Crystal; Case; Theory; Remark; Hf 4f7/2 core-level shift with respect to the substrate line [eV]; Hf 4f7/2 BE shift from the substrate line (initial-state part only) [eV]; Final-state contribution to the Hf 4f7/2 core-level shift relative to the substrate peak [eV]
amorphous HfO2 bearing 6.7 fluorine atoms per square nanometer; "surface Hf atom (bonded to 7 O, and to O of the adsorbate; 4.6 Å below the adsorbate-free surface's top heavy atom) beside reacted HCOOH (split into CHO2 (on Hf) and H (on O)), coverage 0.84 per nm²"; r²SCAN ΔSCF on r²SCAN+rVV10 geometries; "its lab check passed, but had no case like this; one small patch, and a learned potential made the glass; the surface is metastable, as it has a lower form; other products may be lower; less sure for a transition metal in a compound"; -0.15; -0.16; 0.01